DFT results

When an O vacancy near the interface of SiO2-on-Si(001) (structure model 2) (distance from interface 1 into the amorphous SiO2: 5.2 Å) is calculated with DFT-r2SCAN (remark: one site in one model; shallow levels aren't counted), the stable defect charge state q from VBM to CBM of Si is 0.00 e.